First-principles data

- Cs2PbZn2S4 (C2/m): r2SCAN+rVV10 distance to the next valence band 0.75 eV
- Cu2TeCl6 (R-3): r2SCAN+rVV10 distance to the next valence band 0.00 eV
- Ba3GaS4Br (Pnma): r2SCAN+rVV10 distance to the next valence band 0.00 eV
- Ag5AlCl8 (I-4m2): r2SCAN+rVV10 distance to the next valence band 0.26 eV